First-principles data

At the r²SCAN+rVV10 level, a C atom (bonded to H, 2 C and Co; one of 5 alike) of intact adsorbed CoCp2 on bare NiSi (010) substrate (Pnma axes, b < a, c) (θ = 0.89 nm⁻²) (remark: the thin slab distorts; the surface is metastable, as it has a lower form; partly dissociated, with a bond stretched by over 18%; a bond of the surface opens) shows a d_C-H of 1.08 angstrom, a smallest bonded C–C distance of 1.41 angstrom, a longest C–C bond length of 1.42 angstrom, a d_C-Co of 2.13 angstrom and a height h above the top non-H atom of the adsorbate-free slab of 3.9 angstrom.
At the r²SCAN+rVV10 level, a C atom (in CH3O; bonded to 3 H and O) of the adsorbed product of the step MeOH → OMe* + H* (MeOH dissociates at a bond to H) on pristine InAs(110) (θ = 0.64 nm⁻²) (remark: the product may have lower forms) shows a d_C-H of 1.10 angstrom, a d_C-O of 1.41 angstrom and a height h above the top non-H atom of the adsorbate-free slab of 2.3 angstrom.